DFT results

At the HSE06 + spin-orbit coupling level, GaSb/InAs (substrate: InAs(001)) shows an electron barrier from the first layer into the second of -0.899 eV, a hole barrier from the first layer into the second of 0.589 eV, a calculated first layer's gap of 0.610 eV and a calculated second layer's gap of 0.300 eV. In the lab, the interface of GaSb with InAs shows a valence band offset of 0.51 eV (in size, (100) face, InAs grown on GaSb at about 500 C, optical). In the lab, the interface of InAs with GaSb shows a conduction band offset of 0.88 eV (GaSb's edge is the higher, 300 K).
According to r2SCAN+rVV10, MnIr(110) on trigonal La₂O₃(011̄1) has a shortest distance across of 1.89 Å and an interface dipole of 1.78 eV.
At the r²SCAN level, the crystalline PtTa/HfO₂ interface, with 4.5 O/nm² at the interface (remark: a learned potential made the glass) shows a work function of the parted electrode of 5.424 eV and a unrelaxed work of separation of 3.379 J/m².
At the r²SCAN level, Si(111) with a Pd overlayer shows an interface energy of -4.49 J/m².
According to r2SCAN+rVV10, CdPSe3 on HfNI has a binding energy of 13.83 meV/Å², a spacing of 3.687 Å and an interface dipole of 0.031 eV.
At the r2SCAN+rVV10 level, the Ni(111)/Sr₂TiO₄(001) interface (remark: this method failed a lab check: a work of adhesion's change between two substrates) shows a work of separation of 1.14 J/m², a work of adhesion (at most twice the metal's surface energy) of 1.14 J/m² and a contact angle of 123 degrees.
At the r2SCAN with HSE06 band edges level, the PdSb/ZrO₂ interface (remark: a learned potential made the glass; doubtful) shows a hole barrier of 3.08 eV.
According to r2SCAN+rVV10, the Cr(110)/baddeleyite-structured ZrO₂(1̄11) interface has a spacing of 1.33 Å.
At the r²SCAN level, C_Si substitutional impurity at the TiSi(001)∥Si(111) interface (1.95×10¹⁴/cm²) (remark: another sort of site lies lower; a lone dopant may differ; an idealized interface; this method failed its lab check) shows an electron barrier of 0.22 eV and a hole barrier of 0.55 eV.
At the r2SCAN+rVV10 level, LaS(100) on CdSnP₂(100) shows a shortest distance across of 2.82 Å and an interface dipole of -3.03 eV.
At the r2SCAN+rVV10 level, Pm-3m LaPb3(100) on Fm-3m MnS(100) (remark: this method failed a lab check: work of separation) shows a work of separation of 0.83 J/m².
According to r2SCAN with hybrid band edges, after melting in r2SCAN, amorphous Al0.6Si0.4O1.7 on Si (remark: this method failed its lab check) has an electron barrier of 2.005 eV and a hole barrier of 5.02 eV.